Simulation summary

According to PBEsol on HSE06 geometries, an Y-for-Hf substitution in monoclinic HfO2 (P21/c, no. 14) (charge +1, spin 1, about C1 symmetry, nucleus: O with 2 Hf at 2.14 to 2.17 Å and 1 Y at 2.36 Å, with the most spin) (remark: a lower, rearranged state exists) has an isotropic ¹⁷O hyperfine constant A_iso of -9.59 MHz, an anisotropic part b of the ¹⁷O hyperfine interaction (A∥ = a_iso + 2b) of -37.6 MHz, a ¹⁷O NQCC of -8.46 MHz and a net unpaired spin inside the atomic Voronoi polyhedron of 0.512 electrons.

According to DD-PBE0 on HSE06 geometries, Be on Si's site in α-quartz SiO2 (P3221) (charge -1, spin 1/2, about C1 symmetry, nucleus: O with 1 Si at 1.62 Å and 1 Be at 1.64 Å, 2.27 Å from the atom with the most spin) has an isotropic ¹⁷O hyperfine constant A_iso of -76.8 MHz, an anisotropic part b of the ¹⁷O hyperfine interaction (A∥ = a_iso + 2b) of -76.1 MHz, a ¹⁷O NQCC of -7.58 MHz and a net unpaired spin inside the atomic Voronoi polyhedron of 0.469 electrons.

According to DD-PBE0 on HSE06 geometries, an Al monovacancy in theta-Al2O3 (charge -1, spin 1, on the Al site with 4 O at a mean 1.77 Å, about C2h symmetry, nucleus: O with 4 Al at 1.80 to 2.05 Å, 2.62 Å from the atom with the most spin, mean of 4 alike) has an isotropic ¹⁷O hyperfine constant A_iso of -3.92 MHz, an anisotropic part b of the ¹⁷O hyperfine interaction (A∥ = a_iso + 2b) of -2.58 MHz, a ¹⁷O NQCC of -0.98 MHz and a net unpaired spin inside the atomic Voronoi polyhedron of 0.026 electrons.